Calculated properties

[r2SCAN+U] Al3CrO6 (R3, no. 146): energy of formation = -3.13 eV/atom
[DFT-r2SCAN] Ag2MgSiSe2S2 (C2): energy of formation = -0.68 eV/atom
[DFT-r2SCAN] Ca(OH)Cl (P63mc): energy of formation = -2.35 eV/atom
[r2SCAN+D4] tellurantimony (antimony(III) telluride): energy of formation = -0.13 eV/atom; vs expt.: formation enthalpy = -56.5 kJ/mol (rhombohedral, 298 K)
[DFT-r2SCAN] Sc3Fe8Al (R3m, no. 160): energy of formation = -0.15 eV/atom
[optB86b-vdW] ZrCl4 (P2/c): energy of formation = -2.02 eV/atom; vs expt.: formation enthalpy = -980.5 kJ/mol (single crystal, 298 K)
[DFT-r2SCAN] Ba2CuOsO6 (I4/mmm, no. 139): energy of formation = -1.95 eV/atom
[DFT-r2SCAN] Ti2O(PO4)2·2H2O (P-1, no. 2): energy of formation = -2.29 eV/atom